HgCdC4N4Se2S2 [#5] / AM05 (remark: doubtful: it includes the strain energy of another functional's geometry) / energy of mixing from CdHgC4N4Se4 and CdHgC4N4S4 in the I-4 structure: -0.088 meV/atom